DFT results

compound & symmetry & case & theory & lowest zone-center optical phonon frequency (negative if imaginary) [cm⁻¹] \\
\hline
intermetallic Zr$_6$Ti$_4$AgPd & I4/mmm, #139 & - & r²SCAN & 47.97 \\
2H-SnS2 & P-3m1 & +1.6% biaxial strain in the (10-10) plane & LDA & 192.8 \\
TaW3Nb2 & Cmm2 & - & PET-MAD-S 1.6 (machine-learned potential) & 50.00 \\
intermetallic GdNi$_4$Sn & Cmmm, #65 & - & GGA-PBEsol & 83.52 \\